| compound | space group | case | method | remark | result |
|---|---|---|---|---|---|
| InGaZnO4 with an amorphous structure | - | O atom (bonded to 2 In, 1 Ga and 1 Zn; 3.51 Å from the defect) at interstitial H (charge -1; as H on metal; nearest metals In at 1.7 Å, Ga at 2.4 Å, In at 2.6 Å, In at 3.1 Å and In at 3.2 Å) | LAK on r2SCAN geometries | such values missed their lab check; a learned potential made the glass; usually not the lowest form at this charge | nuclear quadrupole coupling constant C_Q of ¹⁷O -2.10 MHz |
| amorphous Al2O3 with 7.2 OH per nm² | - | MoO2Cl2 adsorbed on a full inhibitor layer of acetylacetone (enol) (bound by Hacac + OH* → C5H7O2* + H2O; 3.6 per nm²), 1.11 nm² cell | r2SCAN+rVV10 | one patch of a glass that a learned potential made; the slab has a lower form | shortest molybdenum–hydrogen distance, from the molecule to an inhibitor 3.18 Å; z(Mo, precursor) − z(top heavy atom, undisturbed layer) 1.3 Å; net charge of the adsorbed molecule by Bader charge analysis -0.10 e |
| surface reaction Ir(C2H5)(CO)3* + H* ⟶ Ir(CO)3* + C2H6* on the Al/Ir-terminated IrAl(110) slab | - | - | harmonic transition-state theory on optB88-vdW//rev-vdW-DF2 | the same calculation in rev-vdW-DF2 missed its lab check on barriers | log10 of the forward rate constant in s⁻¹ at 200 °C, per site at unit coverages 1.7; log10 of the forward rate constant in s⁻¹ at 300 °C, per site at unit coverages 3.6; log10 of the forward rate constant in s⁻¹ at 400 °C, per site at unit coverages 4.9; log10 of the reverse rate constant in s⁻¹ at 300 °C, per site at unit coverages 1.4 |
| the aqueous cleavage of the Si-C bond of SiF3-CH3 (a cluster model of a low-k organosilicate) by F⁻ | - | 4 further explicit waters, etchant at 1 mol/L, associative path | r2SCAN-D4/SMD//B3LYP-D4 | this method missed its lab check; the change with temperature is unreliable | decadic logarithm of the Eyring–Polanyi rate per bond in s⁻¹ at 80 °C with etchant at 1 mol dm⁻³ -4.0 |
| bare Mo(110) | - | ordered monolayer of the alkyne C14H26 (R-C≡CH → RCC* + ½ H2, R = dodecyl), 4.09 molecules per nm², 2 per cell | rev-vdW-DF2 | not checked against measurements | reaction energy per molecule relative to the uncoated surface and gas-phase molecules (negative = favorable) -4.31 eV; reaction energy per unit area relative to the uncoated surface and gas-phase molecules (negative = favorable) -17.6 eV/nm²; work function Φ of the uncoated substrate 4.84 eV |
| bare Cu(111) | - | reaction RuCp2 → C10H9Ru* + H* (by C-H scission; RuCp2 = bis(cyclopentadienyl)ruthenium) at a full inhibitor layer of acetic acid (bound by AcOH → C2H3O2* + ½ H2; 6.7 per nm²), less one molecule per cell,, 1.48 nm² cell, gas at 10 Pa | transition-state theory on rev-vdW-DF2//r2SCAN+rVV10 | not checked against measurements; an unconfirmed saddle; the inhibitors move aside, over an unknown barrier; with estimated vibrations | Arrhenius Ea of the reaction from the adsorbed state at 250 °C 2.57 eV; log10(k/s⁻¹) from the adsorbed state at 250 °C -12.0; log10 of the rate constant of the reverse reaction in s⁻¹ at 250 °C 10.6; log10 of the fraction of impinging molecules that react at 250 °C -24.6 |
| YAl3N4 | Cm | Si on Al's site, an ordered alloy, on the 2a site with 4 N neighbours at a mean 1.96 Å | HSE | a further charge may be stable; this method missed its lab check | q_max (stable charge states) 1 e; lowest stable defect charge state -1 e |
| O vacancy with added S near the amorphous Al2O3/amorphous InGaZnO4 interface | - | 1.2 Å into the a-Al2O3 from interface 1 | HISS | one site in one model; includes a wider rearrangement of the stack; a lower structure may be missing; not checked against measurements | binding energy of S relative to a free S atom (positive if bound), charge state +2 before and after binding 0.11 eV; sulfur binding energy (positive when bound, relative to the free atom) for EF at the top of the valence band of amorphous InGaZnO4 0.11 eV; Eb(S) at EF = midgap of a-InGaZnO4 (vs. free S atom, Eb > 0 means bound) 0.40 eV; sulfur binding energy (positive when bound, relative to the free atom) for EF at the bottom of the conduction band of amorphous InGaZnO4 3.96 eV |
| an isolated pair of neutral Se and Rh atoms | - | lowest electronic state found, relative to the separate atoms | scalar-relativistic CCSD(T) | not checked against measurements | V(r = 1.6 Å) 6.037 eV; V(r = 1.8 Å) -0.374 eV; V(r = 2 Å) -2.695 eV |
| zinc-blende SiGe | F-43m | P on Ge's site next to interstitial H, an ordered alloy, charge 0 | r²SCAN | such values missed their lab check; one k-point can split like atoms by about 0.3 eV | initial-state Ge 2p core-level shift (CLS) in binding energy vs. pristine bulk, mean over 3 atoms 2.5 Å from the defect centre -0.17 eV; initial-state Ge 2p core-level shift ΔEB with respect to the perfect crystal for the atom at 4.5 Å from the defect centre 0.09 eV; initial-state Ge 2p core-level shift (CLS) in binding energy vs. pristine bulk, mean over 3 atoms 4.7 Å from the defect centre -0.04 eV; initial-state Ge 2p core-level shift ΔEB with respect to the perfect crystal for the atom at 6.1 Å from the defect centre -0.13 eV |
| TiHCpCl2 adsorbed on Al-terminated Al3Ti(110) | - | - | RPBE//rev-vdW-DF2 | the same calculation in rev-vdW-DF2 missed its lab check | ΔEf [Ti(s), CH4(g), HCl(g), H2(g) reference] 2.62 eV |
| hcp Ru(10-10) with 7.6 H atoms per nm², deposited at random and annealed | - | mean of 2 samples, cut with its top layer 0.78 Å above the next, 92 Å² surface cell | r²SCAN | the samples are probably one ordered structure | mean Ru–H bond distance across the interface between added atoms and substrate 1.87 Å |
| Cu2O(100) with 5.6 bridging OH/nm² (model of native copper oxide) | - | reaction C4H12NOSi* + H2O → C4H13NOSi + OH* at a full inhibitor layer of bis(dimethylamino)dimethylsilane (bound by SiMe2(NMe2)2 + H* → SiC4H12N* + C2H7N; 1.4 per nm²), lateral cell area 1.43 nm², under 10 Pa of gas | transition-state theory on optB88-vdW//r2SCAN+rVV10 | r2SCAN+rVV10 missed its lab check on layers' densities and losses; the saddle may be that of another motion | Arrhenius Ea of the reaction from the adsorbed state at 250 °C 1.41 eV; log10(k/s⁻¹) from the adsorbed state at 250 °C -0.2; log10 of the rate constant of the reverse reaction in s⁻¹ at 250 °C 12.4; log10 of the fraction of impinging molecules that react at 250 °C -11.7 |
| OH⁻-mediated Si–Ge bond scission in the SiGe model cluster Si(GeH3)(OH)2-GeH3 in water | - | 3 additional explicit water molecules, 1 M etchant, associative mechanism | ωB97M-V/SMD//B3LYP-D4 | this method missed its lab check | product complex (PC) electronic energy relative to infinitely separated reactants -170.2 kJ/mol |
| bare Co(0001) surface | - | reaction Hf(NO3)4 → HfN4O12* (with its ring open), lateral cell area 0.84 nm², under 10 Pa of gas | transition-state theory on rev-vdW-DF2//r2SCAN+rVV10 | this method missed its lab check on sticking probabilities; a lower path may exist; a lower, reacted state exists | log10 of the net turnover frequency in s⁻¹ at 150 °C, neglecting competing reactions 4.1; log10 of the net turnover frequency in s⁻¹ at 250 °C, neglecting competing reactions 4.0; log10 of the net turnover frequency in s⁻¹ at 350 °C, neglecting competing reactions 4.0; log10 of the net turnover frequency in s⁻¹ at 450 °C, neglecting competing reactions 4.0 |
| t-HfO2 (110) slab in vacuum (P42/nmc, 6 cation layers) | - | indexed with a = 3.6 Å, b = 3.6 Å, c = 5.2 Å, clean slab biaxially strained by -1.5% | r2SCAN+rVV10 | not checked against measurements; it may have no barrier to the lower form; only metastable | eff. coordination no., cation layer 1 from the surface, avg. of both faces 4.9; eff. coordination no., cation layer 2 from the surface, avg. of both faces 6.5; eff. coordination no., cation layer 3 from the surface, avg. of both faces 6.9 |
| gas-phase reaction WO2(OH)2 → WO2(OH) + OH | - | - | ωB97M-V//PBE0-D3(BJ) | not checked against measurements | BDE at 298 K 487.0 kJ/mol; Gibbs energy change on reaction at 298 K and 1 bar 437 kJ/mol; Gibbs energy change on reaction at 500 K and 1 bar 403 kJ/mol; Gibbs energy change on reaction at 700 K and 1 bar 370 kJ/mol |
| the reaction CH3CH2CH* → CH3CH2C* + H* on Ir(211) | - | - | harmonic transition-state theory on rev-vdW-DF2 | this method missed its lab check on barriers | log10(kf/s⁻¹) at 200 °C 10.9; log10(kf/s⁻¹) at 300 °C 11.4; log10(kf/s⁻¹) at 400 °C 11.6; log10 of the reverse rate constant in s⁻¹ at 300 °C, per site at unit coverages 5.5 |
| OH-terminated amorphous SiO2 (4.1 OH nm⁻²) | - | reaction [C11H19O2]* + MoCl5 → Cl* + [C11H19O2]MoCl4 at a full inhibitor layer of 2,2,6,6-tetramethyl-3,5-heptanedione (enol) (bound by Hthd + OH* → C11H19O2* + H2O; 1.4 per nm²), lateral cell area 1.45 nm², under 10 Pa of gas | transition-state theory on r2SCAN+rVV10 | not checked against measurements; from a constrained structure, not a true saddle; one patch of a glass that a learned potential made; the final products' energy is unknown; the reference layer relaxed to a lower form; the slab has a lower form; with estimated vibrations | log10 of the net turnover frequency in s⁻¹ at 250 °C, neglecting competing reactions -33.4; log10 of the net turnover frequency in s⁻¹ at 400 °C, neglecting competing reactions -26.3; log10 of the net turnover frequency in s⁻¹ at 550 °C, neglecting competing reactions -21.8 |
| TiN(100), N/Ti-terminated: cyclo[CH2CH2CH2CH2CHCH]* → cyclo[CH2CH2CH2CHCHCH]* + H* | - | - | optB88-vdW//rev-vdW-DF2 | the same calculation in rev-vdW-DF2 missed its lab check | intrinsic activation energy of the surface step, from the adsorbed reactant 1.30 eV; transition-state energy referenced to the vapour-phase reactant 0.50 eV |
| amorphous In-Ga-Zn oxide (In:Ga:Zn = 3:2:1) | - | O atom (bonded to 3 In and 1 Zn; 3.95 Å from the defect) at an O vacancy holding one H (charge +1; as H on metal; the missing O was bonded to 3 In and 1 Ga; nearest metals Ga at 2.1 Å, In at 2.2 Å, In at 2.3 Å, In at 2.6 Å and Zn at 3.6 Å) | LAK on r2SCAN geometries | such values missed their lab check; a learned potential made the glass | nuclear quadrupole coupling constant C_Q of ¹⁷O 3.24 MHz |
| diamond cubic Si | Fd-3m | Ir on Si's site, charge +1, no free-carrier scattering | PBEsol (partly with r2SCAN force constants) + T-matrix and Boltzmann transport | the same calculation in r2SCAN missed its lab check on dopants that give free carriers; from a small supercell, whose images affect the defect strongly | κL at 300 K with 1 × 10¹⁷ defects/cm³ 130 W/m-K; phononic thermal conductivity at 300 K with 1 × 10¹⁸ defects per cubic centimeter 122 W/m-K; phonon thermal conductivity at 300 K and a defect density of 1 × 10¹⁹ cm⁻³ 95.8 W/m-K; phononic thermal conductivity at 300 K with 1 × 10²⁰ defects per cubic centimeter 49.0 W/m-K |
| aqueous conversion of [Ce(NH3)(OH)(H2O)6]²⁺ (square antiprismatic, doublet) to [Ce(NH3)(OH)(H2O)4]²⁺ (octahedral, doublet) | - | water gained or lost referenced to the liquid | ωB97M-V/SMD//B3LYP-D4 with 12 explicit outer waters and a learned potential's vibrations | not checked against measurements; unsure by about 10 kJ/mol | standard Gibbs energy change (ΔG°, 25 °C) 30.0 kJ/mol |
| an interstitial O2 molecule in amorphous In-Ga-Zn oxide (In:Ga:Zn = 5:1:3) | - | at a site beside a void where it rests at charge 0 as a triplet O2 molecule, with O bonded to Zn at 2.47 Å, In at 2.64 Å, and O bonded to Zn at 2.40 Å | HSE06 (relaxed in HSE06) | a learned potential made the glass; not checked against measurements, and a related check on crystals missed; one site in one model | E_CBM - E(0/2−) 0.71 eV |
| diffusion of the Ni self-interstitial along the Σ11 (113)[1-10] symmetric tilt grain boundary in fluorite NiSi2 | - | - | GGA-PBEsol | not checked against measurements; the defect's lowest form includes an antisite, and might come apart | Em along [1-10] 0.60 eV |
| lutetium-doped wurtzite GaN (33.3% of cation sites) | - | (0001) film, -1% epitaxial strain, one Ga32Lu16N48 SQS supercell | GGA-PBEsol | not checked against measurements | lattice parameter a 3.325 Å; unit-cell parameter c 5.323 Å |
| surface dissociation step CH3C(N)NCH(CH2)CH2* + * → CH3C(N)NCH(CH)CH2* + H* on Al/Co-terminated CoAl(110) | - | - | r2SCAN+rVV10//rev-vdW-DF2 | the same calculation in rev-vdW-DF2 missed its lab check; the slab's lower magnetic state isn't used | intrinsic activation energy of the surface step, from the adsorbed reactant 0.50 eV |
| pristine W(110) | - | ordered monolayer of the carboxylic acid C7H6O2 (R-COOH → RCOO* + ½ H2, R = phenyl), areal density 4.72 nm⁻², 2-molecule supercell | rev-vdW-DF2 | this kind of calculation missed its lab check | film thickness from the topmost atom of the uncoated substrate to the topmost atom of the monolayer, ignoring hydrogen 6.9 Å |
| clean Si0.75Ge0.25(001)-2×1 | - | band of the Si-Si stretch of SiH2 bonded to two Si (mixed with the motion of the slab's own bonds; Si-Si stretch of SiH2 bonded to Si; one mode per cell) at the reacting site after the step Si2H6(g) → Si2H5* + H* (at the two atoms of one dimer (bare Si and bare Si)), simulation cell of 2.4 nm² | GGA-PBEsol | not checked against measurements; the product may have lower forms; rough, from few k-points | per-cell infrared absorption intensity summed over x and y in the surface plane 31 km/mol |
| the aqueous equilibrium [In(C4H4O6)(H2O)4]⁺ ⇌ [In(C4H4O6)(OH)(H2O)2] + H2O + H⁺ | - | ligand, in any protonation state: L-tartrate | PBE0-D3(BJ)/SMD//B3LYP-D4 with 12 explicit outer waters | the same calculation in ωB97M-V/SMD missed its lab check; the method's mean absolute error on like measurements is 2.2 log units | negative base-10 logarithm of the acid dissociation constant at 25 °C 0.2 |
| Pt5ZnP | P4/mmm | r2SCAN-relaxed structure | LAK | - | Fermi velocity averaged over the Fermi surface 5.95 ×10⁵ m/s |
| gaseous TaMe2⁺ | - | triplet, cation of: dimethyltantalum | r2SCAN-D4//ωB97X-D3(BJ) | the singlet is spin-contaminated, so the true gap is probably about twice this | ΔE_elec(singlet − triplet) 0.14 eV |